DFT results

[B3PW91] monoclinic GaAlIn2SbAs3 in Cm: theoretical minimum direct energy gap = 1.064 eV
[r²SCAN] ZnCd5S4Te2 in P1 (remark: doubtful): mh* (harmonic average over directions) = 0.305 m_0
[HSE] monoclinic Zn6S5Te in Cm, ε_[010] = +1%, uniaxial (remark: without LO-TO splitting): highest Γ-point phonon frequency = 333 cm-1
[SevenNet-l3i5 (machine-learned potential)] trigonal Al6ZnAg3 in P-3m1 (remark: doubtful: the cell is unstable against strain in DFT): Hill-averaged shear modulus GH = 13.93 GPa, E_Hill = 39.51 GPa, stiffness matrix element C11 = 91.15 GPa, stiffness matrix element C12 = 72.72 GPa, stiffness matrix element C13 = 69.75 GPa, stiffness matrix element C33 = 132.7 GPa